Computed values

Task: estimate the PW91 result for the trigonal MnNbAs₂(11-20) surface (P-3m1) (6.8 Å film) (remark: doubtful: it includes the strain energy of another functional's geometry).
Answer: E_surf 1.25 J/m^2